Relaxed structures from a DFT study of Re on Rh's site at the 1/2⟨110⟩ edge dislocation in Rh (Fm-3m)

They can include metastable forms and reference structures, such as a clean host or a free molecule. Learned potentials proposed many of the starting structures, and made any amorphous part.

The defect in the dipole's cell (ReRh743), relaxed in PBEsol with the first 502 atoms held:
744
Lattice="41.6992 0 0 0.0692 26.1953 2.3156 0 0 9.2623" pbc="T T T"
Rh 16.78 1.034 0.742
Rh 36.153 1.019 0.745
Rh 14 1.176 0.719
Rh 11.214 1.309 0.691
Rh 22.491 7.32 0.716
Rh 25.157 7.276 0.715
Rh 27.825 7.275 0.715
Rh 30.493 7.317 0.715
Rh 19.832 7.403 0.717
Rh 33.156 7.396 0.716
Rh 17.188 7.516 0.725
Rh 35.806 7.503 0.72
Rh 38.43 7.634 0.739
Rh 25.084 0.738 0.801
Rh 27.861 0.737 0.801
Rh 22.314 0.795 0.788
Rh 30.628 0.792 0.788
Rh 19.55 0.901 0.766
Rh 33.389 0.894 0.767
Rh 14.578 7.658 0.751
Rh 12.017 7.824 0.811
Rh 41.007 7.792 0.788
Rh 1.848 7.905 0.868
Rh 4.384 7.889 0.949
Rh 9.481 7.899 0.9
Rh 6.939 7.875 0.963
Rh 7.033 3.547 1.344
Rh 12.718 3.399 1.441
Rh 1.308 3.503 1.411
Rh 9.903 3.521 1.391
Rh 4.162 3.551 1.354
Rh 23.942 16.073 1.432
Rh 26.51 16.068 1.42
Rh 29.078 16.066 1.433
Rh 23.738 2.932 1.529
Rh 26.478 2.904 1.532
Rh 29.216 2.93 1.529
Rh 20.998 3.008 1.517
Rh 31.953 3.004 1.519
Rh 18.252 3.119 1.499
Rh 34.696 3.109 1.502
Rh 37.447 3.234 1.481
Rh 15.493 3.253 1.474
Rh 40.213 3.371 1.452
Rh 21.224 9.548 1.485
Rh 23.859 9.484 1.477
Rh 26.498 9.463 1.474
Rh 29.138 9.481 1.477
Rh 31.776 9.541 1.483
Rh 18.597 9.649 1.496
Rh 34.407 9.638 1.492
Rh 15.987 9.783 1.515
Rh 37.022 9.764 1.509
Rh 13.395 9.936 1.548
Rh 21.361 16.123 1.467
Rh 31.661 16.115 1.47
Rh 34.248 16.243 1.51
Rh 18.775 16.253 1.508
Rh 16.181 16.405 1.539
Rh 10.809 10.058 1.59
Rh 13.569 16.535 1.557
Rh 5.607 5.671 1.94
Rh 2.731 5.662 2.002
Rh 8.459 5.662 1.965
Rh 11.401 5.601 2.108
Rh 25.235 18.293 2.093
Rh 27.79 18.286 2.097
Rh 16.992 5.339 2.244
Rh 35.967 5.327 2.25
Rh 14.24 5.472 2.208
Rh 38.702 5.452 2.223
Rh 41.498 5.583 2.156
Rh 22.575 11.704 2.241
Rh 25.194 11.664 2.229
Rh 27.812 11.662 2.229
Rh 30.432 11.698 2.241
Rh 22.695 18.273 2.163
Rh 30.329 18.262 2.172
Rh 20.159 18.365 2.249
Rh 22.426 5.138 2.272
Rh 25.132 5.09 2.277
Rh 27.836 5.09 2.277
Rh 30.541 5.136 2.273
Rh 19.714 5.225 2.262
Rh 33.25 5.219 2.264
Rh 19.958 11.789 2.258
Rh 33.052 11.78 2.257
Rh 17.351 11.916 2.278
Rh 35.662 11.901 2.276
Rh 14.754 12.065 2.305
Rh 12.157 12.201 2.336
Rh 32.866 18.359 2.256
Rh 17.592 18.531 2.305
Rh 14.976 18.669 2.328
Rh 18.145 25.012 2.33
Rh 34.92 25 2.33
Rh 15.367 25.154 2.306
Rh 12.598 25.284 2.283
Rh 23.721 24.787 2.385
Rh 26.539 24.764 2.396
Rh 29.353 24.784 2.384
Rh 20.931 24.876 2.357
Rh 32.139 24.871 2.355
Rh 15.391 1.105 3.046
Rh 37.538 1.086 3.05
Rh 12.607 1.247 3.021
Rh 9.82 1.358 2.991
Rh 23.824 7.293 3.031
Rh 26.491 7.27 3.03
Rh 29.16 7.291 3.031
Rh 21.16 7.357 3.032
Rh 31.826 7.352 3.031
Rh 34.484 7.447 3.033
Rh 18.507 7.456 3.035
Rh 15.878 7.583 3.05
Rh 37.122 7.566 3.042
Rh 21.312 13.932 3.018
Rh 23.912 13.874 2.99
Rh 26.507 13.86 2.98
Rh 29.102 13.869 2.991
Rh 31.704 13.924 3.019
Rh 34.305 14.039 3.05
Rh 26.473 0.73 3.118
Rh 20.932 0.843 3.093
Rh 23.698 0.76 3.112
Rh 29.246 0.758 3.112
Rh 32.009 0.839 3.093
Rh 18.166 0.966 3.069
Rh 34.77 0.955 3.071
Rh 13.291 7.742 3.093
Rh 39.725 7.71 3.074
Rh 0.58 7.864 3.14
Rh 18.713 14.05 3.051
Rh 16.117 14.2 3.079
Rh 13.514 14.338 3.102
Rh 16.527 20.783 3.133
Rh 13.798 20.905 3.111
Rh 3.115 7.908 3.229
Rh 10.748 7.88 3.169
Rh 19.302 20.645 3.183
Rh 33.753 20.635 3.176
Rh 5.66 7.875 3.282
Rh 8.213 7.888 3.255
Rh 22.202 20.537 3.324
Rh 30.872 20.53 3.307
Rh 25.11 20.503 3.421
Rh 27.954 20.499 3.417
Rh 2.727 3.541 3.696
Rh 5.598 3.55 3.658
Rh 8.47 3.543 3.677
Rh 11.318 3.47 3.736
Rh 25.227 16.07 3.738
Rh 27.792 16.065 3.739
Rh 25.108 2.911 3.847
Rh 27.847 2.91 3.847
Rh 22.369 2.965 3.84
Rh 30.584 2.962 3.841
Rh 19.627 3.06 3.824
Rh 33.324 3.054 3.827
Rh 16.875 3.184 3.803
Rh 36.07 3.17 3.808
Rh 14.108 3.325 3.774
Rh 38.828 3.302 3.783
Rh 41.604 3.441 3.75
Rh 22.541 9.511 3.796
Rh 25.179 9.468 3.791
Rh 27.818 9.467 3.79
Rh 30.457 9.506 3.795
Rh 19.909 9.594 3.805
Rh 33.093 9.586 3.803
Rh 17.29 9.713 3.82
Rh 35.717 9.698 3.815
Rh 38.323 9.835 3.837
Rh 14.689 9.859 3.846
Rh 22.653 16.088 3.763
Rh 30.368 16.08 3.765
Rh 20.069 16.18 3.804
Rh 32.954 16.171 3.806
Rh 17.48 16.331 3.841
Rh 12.102 10.006 3.884
Rh 9.517 10.087 3.924
Rh 14.877 16.474 3.865
Rh 20.824 22.717 3.941
Rh 32.239 22.713 3.938
Rh 18.038 22.864 3.904
Rh 15.274 23.003 3.876
Rh 23.664 22.631 3.999
Rh 26.537 22.621 4.026
Rh 29.408 22.625 3.994
Rh 9.921 5.642 4.338
Rh 4.181 5.672 4.271
Rh 7.027 5.668 4.258
Rh 1.252 5.631 4.398
Rh 23.962 18.278 4.437
Rh 26.513 18.297 4.4
Rh 29.061 18.266 4.444
Rh 15.623 5.404 4.545
Rh 12.839 5.542 4.488
Rh 40.089 5.519 4.515
Rh 26.503 11.659 4.543
Rh 21.428 18.301 4.524
Rh 31.596 18.293 4.532
Rh 23.779 5.109 4.591
Rh 26.484 5.084 4.593
Rh 29.188 5.107 4.591
Rh 21.071 5.178 4.583
Rh 31.895 5.173 4.585
Rh 18.355 5.279 4.57
Rh 34.607 5.27 4.573
Rh 37.33 5.388 4.554
Rh 21.266 11.741 4.565
Rh 23.885 11.679 4.55
Rh 29.122 11.675 4.55
Rh 31.743 11.733 4.564
Rh 18.653 11.848 4.583
Rh 34.359 11.836 4.581
Rh 16.052 11.989 4.606
Rh 13.456 12.138 4.636
Rh 18.882 18.449 4.597
Rh 16.289 18.604 4.635
Rh 16.755 25.083 4.633
Rh 13.981 25.221 4.61
Rh 22.324 24.823 4.688
Rh 25.126 24.769 4.709
Rh 27.951 24.767 4.708
Rh 30.748 24.82 4.686
Rh 19.538 24.941 4.658
Rh 33.53 24.933 4.658
Rh 11.214 1.309 5.322
Rh 22.491 7.32 5.347
Rh 25.157 7.276 5.346
Rh 27.825 7.275 5.346
Rh 30.493 7.317 5.347
Rh 19.832 7.403 5.348
Rh 33.156 7.396 5.347
Rh 22.613 13.896 5.318
Rh 25.21 13.864 5.298
Rh 27.803 13.86 5.298
Rh 30.403 13.889 5.319
Rh 20.012 13.984 5.35
Rh 25.084 0.738 5.432
Rh 27.861 0.737 5.432
Rh 22.314 0.795 5.419
Rh 30.628 0.792 5.419
Rh 19.55 0.901 5.397
Rh 33.389 0.894 5.398
Rh 16.78 1.034 5.373
Rh 36.153 1.019 5.376
Rh 14 1.176 5.35
Rh 17.188 7.516 5.356
Rh 35.806 7.503 5.351
Rh 38.43 7.634 5.37
Rh 14.578 7.658 5.382
Rh 12.017 7.824 5.443
Rh 41.007 7.792 5.419
Rh 33.005 13.975 5.351
Rh 17.415 14.124 5.381
Rh 14.817 14.272 5.407
Rh 15.16 20.847 5.436
Rh 1.848 7.905 5.5
Rh 9.481 7.899 5.531
Rh 32.336 20.574 5.542
Rh 17.906 20.715 5.468
Rh 4.384 7.889 5.58
Rh 6.939 7.875 5.594
Rh 20.728 20.582 5.555
Rh 23.672 20.511 5.707
Rh 26.531 20.5 5.743
Rh 29.397 20.505 5.696
Rh 1.308 3.503 6.042
Rh 7.033 3.547 5.975
Rh 9.903 3.521 6.022
Rh 4.162 3.551 5.985
Rh 20.998 3.008 6.148
Rh 18.252 3.119 6.13
Rh 34.696 3.109 6.133
Rh 37.447 3.234 6.112
Rh 15.493 3.252 6.105
Rh 12.718 3.399 6.072
Rh 40.213 3.371 6.083
Rh 21.224 9.548 6.116
Rh 23.859 9.484 6.108
Rh 26.498 9.463 6.105
Rh 29.138 9.481 6.108
Rh 31.776 9.541 6.114
Rh 18.597 9.649 6.127
Rh 34.407 9.638 6.123
Rh 15.987 9.783 6.147
Rh 37.022 9.764 6.14
Rh 21.361 16.123 6.098
Rh 23.942 16.073 6.063
Rh 26.51 16.068 6.051
Rh 29.078 16.066 6.064
Rh 31.661 16.115 6.101
Rh 34.248 16.243 6.141
Rh 18.775 16.253 6.139
Rh 23.738 2.932 6.16
Rh 26.478 2.904 6.163
Rh 29.216 2.93 6.161
Rh 31.953 3.004 6.15
Rh 13.395 9.936 6.179
Rh 10.809 10.058 6.221
Rh 16.181 16.405 6.17
Rh 13.569 16.535 6.188
Rh 19.427 22.79 6.237
Rh 33.633 22.782 6.235
Rh 16.654 22.935 6.205
Rh 13.897 23.066 6.181
Rh 25.101 22.624 6.336
Rh 27.972 22.62 6.333
Rh 22.235 22.659 6.284
Rh 30.832 22.655 6.279
Rh 2.731 5.662 6.633
Rh 5.607 5.671 6.571
Rh 8.459 5.662 6.597
Rh 11.401 5.601 6.739
Rh 25.235 18.293 6.724
Rh 27.79 18.286 6.728
Rh 14.24 5.472 6.839
Rh 41.498 5.583 6.787
Rh 22.695 18.273 6.794
Rh 30.329 18.262 6.803
Rh 22.426 5.138 6.903
Rh 25.132 5.09 6.908
Rh 27.836 5.09 6.908
Rh 30.541 5.136 6.904
Rh 19.714 5.225 6.893
Rh 33.25 5.219 6.895
Rh 16.992 5.339 6.875
Rh 35.967 5.327 6.881
Rh 38.702 5.452 6.854
Rh 22.575 11.704 6.872
Rh 25.194 11.664 6.86
Rh 27.812 11.662 6.861
Rh 30.432 11.698 6.872
Rh 19.958 11.789 6.889
Rh 33.052 11.78 6.888
Rh 17.351 11.916 6.909
Rh 35.662 11.901 6.907
Rh 14.754 12.065 6.936
Rh 20.159 18.365 6.88
Rh 32.866 18.359 6.887
Rh 17.592 18.531 6.936
Rh 15.367 25.154 6.937
Rh 12.598 25.284 6.914
Rh 12.157 12.201 6.967
Rh 14.976 18.669 6.959
Rh 23.721 24.787 7.016
Rh 26.539 24.764 7.027
Rh 29.353 24.784 7.015
Rh 20.931 24.876 6.988
Rh 32.139 24.871 6.986
Rh 18.145 25.012 6.961
Rh 34.92 25 6.961
Rh 9.82 1.358 7.622
Rh 21.312 13.932 7.649
Rh 23.912 13.874 7.621
Rh 26.507 13.86 7.611
Rh 29.102 13.869 7.622
Rh 31.704 13.924 7.65
Rh 26.473 0.73 7.749
Rh 20.932 0.843 7.724
Rh 23.698 0.76 7.743
Rh 29.246 0.758 7.742
Rh 32.009 0.839 7.724
Rh 18.166 0.966 7.7
Rh 34.77 0.955 7.702
Rh 15.391 1.105 7.677
Rh 37.538 1.086 7.681
Rh 12.607 1.247 7.652
Rh 23.824 7.293 7.662
Rh 26.491 7.27 7.661
Rh 29.16 7.291 7.662
Rh 21.16 7.357 7.663
Rh 31.826 7.352 7.662
Rh 34.484 7.447 7.663
Rh 18.507 7.456 7.666
Rh 15.878 7.583 7.681
Rh 37.122 7.566 7.673
Rh 13.291 7.742 7.723
Rh 39.725 7.71 7.705
Rh 34.305 14.039 7.682
Rh 18.713 14.05 7.682
Rh 16.117 14.2 7.711
Rh 13.514 14.338 7.733
Rh 13.798 20.905 7.742
Rh 0.58 7.864 7.771
Rh 10.748 7.88 7.8
Rh 19.302 20.645 7.814
Rh 33.753 20.635 7.808
Rh 16.527 20.783 7.764
Rh 3.115 7.909 7.86
Rh 5.66 7.875 7.913
Rh 8.213 7.888 7.885
Rh 30.872 20.53 7.938
Rh 22.202 20.537 7.955
Rh 27.955 20.499 8.048
Rh 25.11 20.503 8.052
Rh 2.727 3.541 8.327
Rh 5.598 3.55 8.288
Rh 8.47 3.543 8.308
Rh 16.874 3.183 8.434
Rh 36.07 3.17 8.439
Rh 14.108 3.325 8.405
Rh 38.828 3.302 8.414
Rh 41.604 3.441 8.381
Rh 11.318 3.469 8.366
Rh 22.541 9.511 8.427
Rh 25.179 9.468 8.421
Rh 27.818 9.467 8.421
Rh 30.457 9.506 8.426
Rh 19.909 9.594 8.436
Rh 33.093 9.586 8.434
Rh 35.717 9.698 8.446
Rh 22.653 16.088 8.394
Rh 25.227 16.07 8.369
Rh 27.792 16.065 8.37
Rh 30.368 16.08 8.396
Rh 20.069 16.18 8.434
Rh 32.954 16.171 8.437
Rh 25.108 2.911 8.478
Rh 27.847 2.91 8.478
Rh 22.369 2.965 8.471
Rh 30.584 2.962 8.472
Rh 19.627 3.06 8.455
Rh 33.324 3.054 8.457
Rh 17.29 9.713 8.451
Rh 38.323 9.835 8.468
Rh 14.689 9.859 8.477
Rh 12.102 10.006 8.515
Rh 17.48 16.331 8.471
Rh 14.877 16.474 8.496
Rh 18.038 22.864 8.535
Rh 15.274 23.003 8.507
Rh 9.517 10.087 8.555
Rh 23.664 22.631 8.631
Rh 29.408 22.625 8.625
Rh 20.824 22.717 8.572
Rh 32.239 22.713 8.569
Rh 26.537 22.621 8.657
Rh 4.181 5.672 8.902
Rh 7.027 5.668 8.889
Rh 1.251 5.631 9.029
Rh 9.921 5.642 8.969
Rh 26.513 18.297 9.031
Rh 12.839 5.542 9.119
Rh 40.089 5.519 9.145
Rh 23.962 18.278 9.068
Rh 29.061 18.266 9.075
Rh 23.779 5.109 9.221
Rh 26.484 5.084 9.224
Rh 29.188 5.107 9.222
Rh 21.071 5.178 9.214
Rh 31.895 5.173 9.216
Rh 18.355 5.279 9.201
Rh 34.607 5.27 9.204
Rh 15.623 5.404 9.176
Rh 37.33 5.388 9.185
Rh 21.266 11.741 9.196
Rh 23.885 11.679 9.181
Rh 26.503 11.659 9.174
Rh 29.122 11.675 9.181
Rh 31.743 11.733 9.195
Rh 18.653 11.848 9.214
Rh 34.359 11.836 9.212
Rh 16.052 11.989 9.237
Rh 21.428 18.301 9.155
Rh 31.596 18.293 9.163
Rh 18.882 18.449 9.228
Rh 13.981 25.221 9.241
Rh 13.456 12.138 9.266
Rh 16.289 18.604 9.266
Rh 22.324 24.823 9.319
Rh 25.126 24.769 9.34
Rh 27.95 24.767 9.339
Rh 30.748 24.82 9.317
Rh 19.538 24.941 9.289
Rh 33.53 24.933 9.288
Rh 16.755 25.083 9.264
Rh 22.613 13.896 9.949
Rh 25.21 13.864 9.928
Rh 27.803 13.861 9.929
Rh 30.403 13.889 9.95
Rh 20.012 13.984 9.981
Rh 33.005 13.975 9.982
Rh 17.415 14.124 10.012
Rh 14.817 14.272 10.038
Rh 17.906 20.715 10.099
Rh 15.16 20.847 10.066
Rh 20.728 20.582 10.186
Rh 32.336 20.574 10.173
Rh 23.673 20.511 10.338
Rh 29.397 20.505 10.327
Rh 26.531 20.5 10.374
Rh 16.654 22.935 10.836
Rh 13.897 23.066 10.812
Rh 22.235 22.659 10.915
Rh 30.833 22.655 10.91
Rh 19.427 22.79 10.867
Rh 33.633 22.782 10.866
Rh 25.101 22.624 10.966
Rh 27.972 22.619 10.964
Rh 38.925 1.153 0.724
Rh 0.006 1.285 0.7
Rh 2.791 1.379 0.671
Rh 5.601 1.407 0.656
Rh 8.422 1.389 0.664
Rh 39.621 9.911 1.538
Rh 36.844 16.389 1.54
Rh 0.509 10.042 1.577
Rh 3.093 10.103 1.613
Rh 5.663 10.1 1.632
Rh 8.229 10.1 1.623
Rh 39.459 16.519 1.558
Rh 0.389 16.618 1.569
Rh 10.941 16.633 1.567
Rh 3.026 16.68 1.565
Rh 5.665 16.707 1.578
Rh 8.303 16.692 1.575
Rh 7.062 25.436 2.249
Rh 38.262 12.042 2.299
Rh 40.86 12.178 2.328
Rh 35.437 18.519 2.308
Rh 38.055 18.652 2.329
Rh 12.331 18.779 2.333
Rh 40.704 18.761 2.339
Rh 7.003 18.896 2.34
Rh 9.671 18.857 2.335
Rh 37.693 25.135 2.309
Rh 40.459 25.262 2.287
Rh 1.519 25.369 2.265
Rh 4.286 25.431 2.251
Rh 9.834 25.385 2.261
Rh 1.765 12.272 2.361
Rh 4.365 12.307 2.384
Rh 6.96 12.305 2.386
Rh 9.557 12.28 2.368
Rh 1.676 18.845 2.354
Rh 4.325 18.891 2.354
Rh 40.314 1.222 3.028
Rh 1.398 1.339 3.001
Rh 4.191 1.401 2.977
Rh 7.014 1.404 2.972
Rh 36.903 14.182 3.077
Rh 39.506 14.318 3.098
Rh 0.416 14.412 3.113
Rh 10.901 14.439 3.119
Rh 3.044 14.494 3.133
Rh 5.669 14.497 3.136
Rh 8.282 14.495 3.133
Rh 36.52 20.767 3.131
Rh 39.246 20.885 3.113
Rh 0.254 20.99 3.095
Rh 2.967 21.04 3.104
Rh 11.084 21.003 3.098
Rh 5.677 21.09 3.086
Rh 8.375 21.066 3.093
Rh 35.544 16.317 3.842
Rh 1.569 23.197 3.843
Rh 9.783 23.215 3.842
Rh 4.302 23.254 3.836
Rh 7.041 23.262 3.836
Rh 40.915 9.982 3.872
Rh 1.802 10.084 3.913
Rh 4.379 10.106 3.942
Rh 6.945 10.099 3.947
Rh 38.148 16.456 3.865
Rh 12.257 16.588 3.878
Rh 40.773 16.571 3.878
Rh 1.715 16.674 3.891
Rh 4.338 16.718 3.895
Rh 6.984 16.703 3.892
Rh 9.624 16.666 3.887
Rh 35.018 22.852 3.903
Rh 37.778 22.985 3.878
Rh 12.524 23.124 3.856
Rh 40.528 23.103 3.859
Rh 36.964 11.97 4.602
Rh 39.562 12.114 4.629
Rh 34.147 18.441 4.602
Rh 36.74 18.588 4.638
Rh 13.653 18.728 4.647
Rh 39.365 18.71 4.649
Rh 36.308 25.068 4.635
Rh 39.076 25.2 4.613
Rh 0.14 25.32 4.591
Rh 11.216 25.34 4.586
Rh 2.901 25.403 4.571
Rh 5.673 25.441 4.563
Rh 8.449 25.417 4.569
Rh 0.464 12.234 4.661
Rh 10.856 12.248 4.668
Rh 3.066 12.301 4.69
Rh 5.662 12.309 4.704
Rh 8.256 12.299 4.695
Rh 0.354 18.809 4.651
Rh 11.003 18.823 4.65
Re 3 18.875 4.651
Rh 5.649 18.9 4.651
Rh 8.35 18.882 4.651
Rh 0.006 1.286 5.33
Rh 2.791 1.377 5.304
Rh 5.601 1.408 5.286
Rh 8.419 1.387 5.295
Rh 38.927 1.151 5.354
Rh 35.604 14.11 5.38
Rh 38.204 14.252 5.404
Rh 12.209 14.394 5.426
Rh 40.815 14.379 5.422
Rh 1.734 14.467 5.439
Rh 9.591 14.473 5.442
Rh 37.885 20.829 5.435
Rh 40.606 20.939 5.419
Rh 1.626 21.011 5.405
Rh 9.73 21.041 5.41
Rh 12.441 20.959 5.419
Rh 4.307 21.06 5.4
Rh 7.021 21.082 5.405
Rh 4.353 14.508 5.451
Rh 6.971 14.509 5.452
Rh 35.144 20.703 5.464
Rh 39.62 9.909 6.169
Rh 0.509 10.043 6.208
Rh 3.093 10.103 6.246
Rh 36.844 16.389 6.171
Rh 39.458 16.519 6.187
Rh 0.384 16.614 6.201
Rh 10.941 16.633 6.198
Rh 3.026 16.702 6.192
Rh 5.67 16.703 6.212
Rh 8.304 16.692 6.203
Rh 36.4 22.92 6.205
Rh 39.153 23.046 6.182
Rh 0.187 23.167 6.169
Rh 2.936 23.233 6.152
Rh 8.413 23.245 6.153
Rh 11.153 23.174 6.163
Rh 5.684 23.28 6.153
Rh 5.663 10.102 6.263
Rh 8.23 10.098 6.254
Rh 38.263 12.042 6.93
Rh 35.437 18.519 6.94
Rh 1.676 18.846 6.949
Rh 4.324 18.893 6.948
Rh 37.692 25.135 6.94
Rh 40.455 25.264 6.919
Rh 1.52 25.369 6.895
Rh 4.285 25.43 6.881
Rh 7.065 25.438 6.881
Rh 9.835 25.385 6.892
Rh 40.862 12.181 6.959
Rh 1.765 12.273 6.991
Rh 4.366 12.307 7.015
Rh 6.959 12.308 7.017
Rh 9.556 12.28 6.999
Rh 38.055 18.652 6.962
Rh 12.331 18.779 6.966
Rh 40.704 18.763 6.963
Rh 7.003 18.898 6.963
Rh 9.671 18.858 6.967
Rh 1.397 1.34 7.632
Rh 4.192 1.402 7.608
Rh 7.014 1.404 7.604
Rh 40.314 1.221 7.66
Rh 36.904 14.183 7.708
Rh 39.507 14.318 7.729
Rh 0.425 14.428 7.747
Rh 39.248 20.886 7.741
Rh 0.261 20.986 7.727
Rh 11.084 21.003 7.729
Rh 2.967 21.06 7.732
Rh 5.671 21.086 7.718
Rh 8.374 21.066 7.721
Rh 10.9 14.44 7.75
Rh 3.044 14.478 7.771
Rh 5.662 14.513 7.77
Rh 8.281 14.496 7.764
Rh 36.521 20.767 7.762
Rh 40.914 9.982 8.503
Rh 1.802 10.083 8.544
Rh 35.545 16.318 8.473
Rh 38.148 16.457 8.497
Rh 12.257 16.589 8.509
Rh 40.771 16.573 8.509
Rh 1.707 16.659 8.516
Rh 4.345 16.703 8.522
Rh 6.984 16.705 8.522
Rh 9.623 16.667 8.518
Rh 35.019 22.852 8.534
Rh 37.779 22.985 8.508
Rh 12.523 23.124 8.487
Rh 40.525 23.104 8.49
Rh 1.565 23.198 8.47
Rh 9.782 23.215 8.472
Rh 4.306 23.255 8.462
Rh 7.044 23.262 8.467
Rh 4.38 10.105 8.573
Rh 6.945 10.1 8.577
Rh 36.963 11.97 9.233
Rh 34.144 18.441 9.233
Rh 39.075 25.2 9.246
Rh 0.14 25.319 9.222
Rh 11.217 25.34 9.218
Rh 2.901 25.407 9.201
Rh 5.673 25.44 9.195
Rh 8.451 25.417 9.201
Rh 39.562 12.115 9.259
Rh 0.463 12.235 9.291
Rh 10.857 12.248 9.299
Rh 3.066 12.294 9.322
Rh 5.663 12.311 9.334
Rh 8.257 12.299 9.326
Rh 36.74 18.588 9.269
Rh 13.657 18.728 9.279
Rh 39.375 18.71 9.28
Rh 0.319 18.807 9.283
Rh 11.003 18.823 9.282
Rh 3 18.873 9.282
Rh 5.684 18.9 9.282
Rh 8.339 18.883 9.282
Rh 36.307 25.068 9.266
Rh 35.604 14.11 10.011
Rh 38.204 14.253 10.035
Rh 1.615 21.023 10.041
Rh 9.73 21.04 10.04
Rh 12.44 20.958 10.05
Rh 4.319 21.074 10.037
Rh 7.022 21.081 10.037
Rh 12.208 14.394 10.057
Rh 40.813 14.378 10.054
Rh 1.733 14.465 10.074
Rh 4.355 14.506 10.086
Rh 6.973 14.508 10.084
Rh 9.591 14.474 10.074
Rh 35.145 20.702 10.095
Rh 37.885 20.828 10.066
Rh 40.604 20.938 10.052
Rh 36.401 22.92 10.836
Rh 39.153 23.046 10.814
Rh 0.2 23.154 10.797
Rh 2.936 23.246 10.774
Rh 8.413 23.245 10.785
Rh 11.152 23.174 10.794
Rh 5.671 23.265 10.782
